With r2SCAN, we obtain for an O atom (bonded to 2 In and 2 Zn; 3.75 Å from the defect) at an O vacancy holding one H (charge -1; as H on metal; the missing O was bonded to 2 In and 2 Zn; nearest metals In at 1.6 Å, In at 1.9 Å, In at 2.5 Å, Zn at 2.5 Å and Zn at 2.8 Å) in amorphous In-Ga-Zn oxide (In:Ga:Zn = 5:1:6) (remark: not checked against measurements; a learned potential made the glass; it may ionize in a larger cell; metals trap two of the electrons, and in HSE06 such forms are almost never as stable as charge +1; includes a lasting rearrangement of the glass; without the cell's charged background, about 0.2 eV higher per unit of positive charge; with the core hole its sign may differ) an O 1s binding energy shift in the initial-state approximation, relative to the O mean in the pristine film of -0.35 eV and an initial-state ΔBE(O 1s) vs. the same atom without the defect of -0.10 eV.
Calculations on the band of the N-H stretch of NH bonded to two Si (3 modes per cell) on amorphous Si3N4 with 4.3 F and 4.3 NH per nm² (1.2 nm² cell) with PBEsol (remark: such values missed their lab check in r2SCAN+rVV10; one small patch, and a learned potential made the glass) yield an intensity-weighted mean harmonic frequency of 3469 cm^-1.
Calculations on the reaction CCHCHCHC* + O* → CCHCHCC* + OH* on Mo(110) with rev-vdW-DF2 yield a d(C–H) at the transition state for the bond being cleaved of 1.66 Å, a H–O distance in the transition state, forming bond of 1.30 Å, a magnitude of the TS imaginary frequency with the slab atoms held fixed of 1543 cm^-1, a q_Bader(ads) at the TS of -2.90 e and a zero-point energy contribution to the forward activation barrier of -0.16 eV.
With harmonic transition-state theory on rev-vdW-DF2, we obtain for the reaction Ni(CH2CHCH2)(Cp)* → Ni(Cp)* + CH2CHCH2* on Ni/Si-terminated NiSi(111) (remark: this method missed its lab check on barriers) a log₁₀ of the forward rate constant k_f (s⁻¹) at 200 °C of 8.7, a log₁₀ of the forward rate constant k_f (s⁻¹) at 300 °C of 9.6, a log₁₀ of the forward rate constant k_f (s⁻¹) at 400 °C of 10.2, a log10 of the reverse reaction rate per site in s⁻¹ at unit coverages and 300 °C of -13.0 and a reactive sticking coefficient at 300 °C (log10) of 0.0.
With PBEsol on HSE06 geometries, we obtain for Sn on Si's site next to Zn on Si's site in diamond cubic Si (space group Fd-3m) (charge -1, spin 1/2, about C3v symmetry, nucleus: Si with 1 Zn at 2.33 Å and 3 Si at 2.33 to 2.35 Å, 3.83 Å from the atom with the most spin, mean of 3 alike) a Voronoi atomic spin population ρ of 0.030 electrons.
With r2SCAN + SOC + Boltzmann transport with a constant mean free path, we obtain for hexagonal GaYZn (space group P63/mmc) (structure optimized with r2SCAN) (remark: the same calculation in r2SCAN missed its lab check; a component's sign depends on the scattering that is assumed) an ordinary Hall effect (OHE) coefficient in a weak a-axis magnetic field at 295 K (negative for electrons) of 1.09 ×10⁻¹⁰ m³/C, a 295 K low-field ordinary Hall coefficient (B along c, electrons negative, holes positive) of -1.13 ×10⁻¹⁰ m³/C and an ordinary R_H at 295 K (low-field limit, directional average, negative if electron-like) of 0.350 ×10⁻¹⁰ m³/C.
Calculations on the bcc Mo(110)/melt-quenched Ta2N/bcc Mo(110) junction with a Ta2N thickness of about 10 Å (lowest-energy of 3 small samples, layers listed bottom to top, close-packed rows parallel) with PBEsol (remark: the same calculation in r2SCAN missed its lab check; a learned potential made the glass; the film has reacted with the leads) yield a rigid W_sep at the weakest rigid cut of 5.27 J/m², a work of separation after relaxation at the weakest rigid cleavage plane of 4.09 J/m², a rigid work of separation between the lower Mo and the Ta2N of 5.79 J/m² and a W_sep (rigid), Ta2N to upper Mo of 6.33 J/m².
With rev-vdW-DF2//r2SCAN+rVV10, we obtain for the reaction HI(g) → I(surface) + 1/2 H2(g) on initially clean Ir(111) after adsorption of 1.3 I atoms per nm² (simulation cell with a 0.76 nm² cross-section parallel to the surface) (remark: r2SCAN+rVV10 missed its lab check) a mean energy change of the reaction on going from zero to this coverage of -1.98 eV.
With transition-state theory on RPBE//r2SCAN+rVV10, we obtain for the ligand transfer O* + SO2Cl2 → O-SO2Cl* + Cl*, which hands Cl to a top Ga atom (originally bonded to 3 O) on clean β-Ga2O3(010) surface (simulation cell with a 1.37 nm² cross-section parallel to the surface) (remark: not checked against measurements; the surface is metastable, as it has a lower form) a log10 of the reaction rate per free site (s⁻¹) from the gas at 1 Torr and 150 °C of -8.3, a log10 of the reaction rate per free site (s⁻¹) from the gas at 1 Torr and 250 °C of -6.7 and a log10 of the reaction rate per free site (s⁻¹) from the gas at 1 Torr and 350 °C of -5.6.
Calculations on monoclinic I3Pt (space group C2/c) with RPBE//rev-vdW-DF2 (remark: not checked against measurements) yield an enthalpy of formation (from solid Pt and I₂ gas) of -0.12 eV per atom.
With PBEsol on HSE06 geometries, we obtain for a complex of a missing In atom and a Si substitutional on Ga in monoclinic GaInO4Zn (space group P2/m) (Ga and Zn ordered in rows, charge -1, spin 1/2, on the In site with 6 O at a mean 2.19 Å, about C1 symmetry, nucleus: In with 6 O at 2.14 to 2.24 Å, 5.06 Å from the atom with the most spin) (remark: the isotropic part lacks core polarization) a ¹¹⁵In isotropic hyperfine constant of -5.61 MHz and an anisotropic ¹¹⁵In hyperfine interaction constant b (A∥ = a + 2b) of 0.24 MHz.
Calculations on cyclo-CHCHCHCHCHCHCHCH adsorbed on Cu(111) with rev-vdW-DF2 (remark: this method missed its lab check on binding energies) yield an adsorption free energy in the harmonic approximation at 200 °C and 10 Pa of -0.47 eV, an adsorption free energy in the harmonic approximation at 300 °C and 10 Pa of -0.20 eV and an adsorption free energy in the harmonic approximation at 400 °C and 10 Pa of 0.07 eV.
Calculations on the reaction OH* + triazole → C2H2N3* + H2O (triazole = 1,2,4-triazole) on amorphous Al2O3 with 7.2 OH per nm² (1.11 nm² cell) with rev-vdW-DF2//r2SCAN+rVV10 (remark: r2SCAN+rVV10 missed its lab check on barriers; a lower path may exist; one patch of a glass that a learned potential made; other bonds change too; the slab has a lower form) yield an E_TS relative to the separated reactants of -0.25 eV.
Calculations on a Si dangling bond (backed by three C) near the interface of nitrided SiO2 on the polar faces of 4H-SiC (0.7 Å into the 4H-SiC from interface 1, the Si face, (0001), of 4H-SiC against nitrided SiO2, total charge 0, reaction: Si• + HF → Si-F + H) with LC-ωPBE (remark: one path at one site in one model; the reactants have a lower arrangement; the products have a lower arrangement; not checked against measurements) yield a reaction energy of -0.14 eV.
Calculations on the process CF3CH2CF3(g) + e⁻ → CF3CHCF3⁺(g, rearranged) + H(g) + 2e⁻ (parent molecule: 1,1,1,3,3,3-hexafluoropropane) with PBE0-D3(BJ)//ωB97X-D3(BJ) yield a 0 K thermochemical threshold energy of 13.66 eV.
With ωB97X-D3(BJ), we obtain for gaseous SnEt2Cl2⁻ (doublet, anion of: dichlorodiethyltin) a Sn–C interatomic distance (central atom to ligand) of 2.168 Å, a Sn–Cl interatomic distance (central atom to ligand) of 2.577 Å, a bond angle ∠(C–Sn–C) of 105 °, a θ_min(C–Sn–Cl) of 95 °, a maximum C-Sn-Cl angle of 96 ° and a bond angle ∠(Cl–Sn–Cl) of 162 °.
Calculations on a missing Si atom in zircon-type O4SiZr (q = -1, S = 1/2, approximately C1 symmetry) with PBEsol on HSE06 geometries (remark: the state is in doubt) yield a total net spin on oxygen atoms of 0.99 electrons, a total net spin on silicon atoms of 0.00 electrons and a total net spin on zirconium atoms of 0.01 electrons.
With PBE0-D3(BJ) on r2SCAN+rVV10 geometries, we obtain for one H2 molecule in amorphous-phase SiO2 (at the bottleneck of one simulation cell, within a ring of 6 Si and 6 O, centered 2.3 Å from the nearest atom of the unperturbed glass, shortest contact H···O 2.42 Å) (remark: not checked against measurements; a learned potential made the glass) an activation energy of permeability (peak of the lowest-barrier path across the glass, gas-phase reference) of 0.24 eV and a diffusion barrier (highest point on the lowest-barrier path through the glass, relative to the lowest-energy site) of 0.40 eV.
With LAK + Boltzmann transport with a constant mean free path, we obtain for cubic As6Ir7Mg4 (space group Im-3m) (structure optimized with r2SCAN) (remark: the same calculation in r2SCAN missed its lab check) an initial slope dρ_H/dB of the ordinary Hall resistivity at 295 K (negative if electron-like) of 5.51 ×10⁻¹⁰ m³/C.
Calculations on H2O2 adsorbed on TiN(111) whose next N layer is made up entirely of O, with one H per three O, attached to O (1.08 intact molecules per nm²) with r2SCAN+rVV10 (remark: an idealized termination; at best metastable, as a reacted form is lower in r2SCAN+rVV10) yield a d_min(H···O) of O-H···O hydrogen bonds, adsorbate H to acceptor of 1.76 Å, a largest O-H bond length change upon adsorption of 0.019 Å and a largest change in O–O bond distance upon adsorption of 0.001 Å.
Calculations on an N atom (in C6H16HfN2; bonded to 2 C and Hf, and to Hf of the surface) of the adsorbed product of the step O-H* + O-Hf(NEtMe)3* → (O)2Hf(NEtMe)2* + HNEtMe (earlier: Hf(NEtMe)4 binds at O-H and loses NEtMe as HNEtMe) on hydroxyl-covered monoclinic HfO2(-111) with OH densities of 2.3 nm⁻² (terminal) and 2.3 nm⁻² (bridging) (adsorbed at an areal density of 0.76/nm²) with r2SCAN on r2SCAN+rVV10 geometries (remark: the product may have lower forms) yield a ground-state partial charge on N from Bader analysis of -1.32 e, a Bader charge of N with the core hole (hole charge included) of -1.21 e and a Bader electron gain ΔN of the adsorbate in response to core ionization (overestimates the transferred charge) of 0.24.
With rev-vdW-DF2//r2SCAN+rVV10, we obtain for the reaction 1/2 H2(g) → H(surface) on initially bare Ni(110), after adsorbing 17.7 H per nm² (0.68 nm² cell) (remark: r2SCAN+rVV10 missed its lab check; its electronic state is in doubt) a mean energy change of the reaction on going from zero to this coverage of -0.42 eV and a mean differential reaction energy over the coverage step from 11.8 per nm² to this coverage of -0.39 eV.
With r2SCAN+rVV10, we obtain for a free-standing (-111) film of 5 cation layers cut from monoclinic (P21/c) Hf0.5Zr0.5O2 (Hf and Zr in alternate planes, with 2 × (O replaced by NH) on each face per 44 Å² cell) (remark: not checked against measurements) an average nearest-neighbour bond length in cation plane 1 counted inwards from the surface (mean of upper and lower faces) of 2.143 Å, an average nearest-neighbour bond length in cation plane 2 counted inwards from the surface (mean of upper and lower faces) of 2.136 Å and an average nearest-neighbour bond length in cation plane 3 counted inwards from the surface (mean of upper and lower faces) of 2.132 Å.
Calculations on the reaction Mo(cyclo[CCHCHCHCHCH])(C6H6)* → Mo(C6H6)* + cyclo[CCHCHCHCHCH]* on Si-terminated hexagonal MoSi2(10-11) with harmonic transition-state theory on RPBE//rev-vdW-DF2 yield a log₁₀ of the forward rate constant k_f (s⁻¹) at 200 °C of 12.9, a log₁₀ of the forward rate constant k_f (s⁻¹) at 300 °C of 12.9, a log₁₀ of the forward rate constant k_f (s⁻¹) at 400 °C of 12.8 and a log10 of the reverse reaction rate per site in s⁻¹ at unit coverages and 300 °C of 1.6.
With HSE06 on r2SCAN+rVV10 geometries, we obtain for polar orthorhombic (Pca21) Hf0.5Zr0.5O2 with W on 6.25% of the cation sites and compensating vacancies on 3.12% of the cation sites (stress-free, one quasi-random Zr15Hf14W2O64 cell, uniform polarization reversal with oxygen crossing the cation planes, through Pbcm) a calculated energy gap (at the transition state) of 3.86 eV.
With harmonic transition-state theory on RPBE//rev-vdW-DF2, we obtain for the reaction Al(C2H5)(Cp)* → Al(C2H5)* + (Cp)* on Al/Co-terminated CoAl(110) a log₁₀ of the forward rate constant k_f (s⁻¹) at 200 °C of 9.9, a log₁₀ of the forward rate constant k_f (s⁻¹) at 300 °C of 10.6, a log₁₀ of the forward rate constant k_f (s⁻¹) at 400 °C of 11.0 and a log10 of the reverse reaction rate per site in s⁻¹ at unit coverages and 300 °C of 9.5.
Calculations on Si–N bond cleavage by H2O, aided by H2PO4⁻(aq), in the Si(NH2)3-N(SiH3)2 cluster model of silicon nitride (associative pathway, 3 additional explicit waters, etchant concentration 1 mol/L) with PBE0-D3(BJ)/SMD//B3LYP-D4 (remark: this method missed its lab check; the change with temperature is unreliable; probably overstates the barrier, as another protonated group would leave first; a lower path may exist; ωB97M-V's Si-N barriers are far below those from measured etch rates) yield a per-bond log10 TST rate (rate in s⁻¹) for 1 M etchant at T = 80 °C of -4.8 and a per-bond log10 TST rate (rate in s⁻¹) for 1 M etchant at T = 160 °C of -1.3.
With r2SCAN, we obtain for polar Pca2₁ HfO2 containing B on 12.5% of cation sites together with compensating O-site vacancies on 3.12% of O sites (σ = 0, Hf28B4O62 SQS (one configuration), monodomain, direction 1 = longest axis, direction 3 = +P defined from the fluorite structure) (remark: not checked against measurements) a piezoelectric modulus d33 of -1.2 pm/V, a piezoelectric modulus d31 of -4.5 pm/V, a piezoelectric modulus d32 of -0.8 pm/V, a piezoelectric modulus d15 of -5.0 pm/V, a piezoelectric modulus d24 of 3.4 pm/V and an effective piezoelectric coefficient d33,f of a clamped film along c of -2.61 pm/V.
Calculations on Hf0.5Zr0.5O2:Gd,Sc (antipolar Pbca, Gd = 6.25% of cations, Sc = 6.25% of cations, compensating V_O = 3.12% of O sites) (stress-free, Hf14Zr14Gd2Sc2O62 SQS supercell, one configuration) with r2SCAN+rVV10 yield a mean Bader charge on Gd atoms of 2.21 e, a mean Bader charge on Hf atoms of 2.72 e, a mean Bader charge on Zr atoms of 2.68 e, a mean Bader charge on Sc atoms of 2.12 e and a mean Bader charge on O atoms of -1.36 e.
With ωB97M-V//ωB97X-D3(BJ), we obtain for the gas-phase ligand exchange Ta(CH3)3Cl2 + AlH3 → TaH(CH3)3Cl + AlH2Cl (remark: not checked against measurements) a ΔH_r(T = 298 K) of 15.9 kJ/mol, a Gibbs free energy of reaction at 100 °C and 1 bar of 7.3 kJ/mol, a Gibbs free energy of reaction at 200 °C and 1 bar of 3.9 kJ/mol, a Gibbs free energy of reaction at 300 °C and 1 bar of 0.4 kJ/mol and a Gibbs free energy of reaction at 400 °C and 1 bar of -3.3 kJ/mol.
With PBEsol, we obtain for the fcc Cu(111) / MnP-type PtSi(010) junction (listed from the bottom up, matched at 24:4 surface cells, strained by up to 1.2%, each crystal's close-packed rows turned from the last one's by 8°) (remark: the same calculation in r2SCAN missed its lab check; an idealized interface) a work of adhesion between lower Cu and upper PtSi of 2.68 J/m².
Calculations on the breaking of the Si-N bond by H2F3⁻(aq) in SiN_x modeled as the cluster Si(NHSiH3)2F-NHSiH3 (associative pathway, 3 additional explicit waters, etchant concentration 1 mol/L) with LC-ωPBE-D3(BJ)/SMD//B3LYP-D4 (remark: this method missed its lab check; the change with temperature is unreliable; ωB97M-V's Si-N barriers are far below those from measured etch rates) yield a per-bond log10 TST rate (rate in s⁻¹) for 1 M etchant at T = 80 °C of 3.6.